Simulation summary

formula  symmetry  case  functional  remark  A_iso(⁶³Cu) [MHz]
monoclinic HfO₂  P2₁/c  N–Cu complex (N_O–Cuᵢ), charge +1, spin 1/2, on the O site with 3 Hf at a mean 2.08 Å, about C1 symmetry, nucleus: Cu with 1 N at 1.90 Å, 3 O at 1.94 to 1.95 Å and 2 Hf at 2.52 to 2.54 Å, part of the defect and with the most spin  HSE06  transition-metal guests' couplings missed their lab check; much of the isotropic part may be the PAW potential's error; the orbital term is left out, and may be large  -244